{"compound": "rhombohedral ordered Sr0.5Ca0.5Te0.5Se0.5", "space_group": "No. 160", "method": "r²SCAN+rVV10", "density [g/cm³]": 4.44, "cohesive energy [eV/atom]": 4.47}